First-principles data

## Ta$_{10}$Nb$_3$ [P$\bar{1}$, triclinic], (010) facet, slab thickness = 5.4 Å
r2SCAN+SOC results
computed E$_{gap}$: 0.00 eV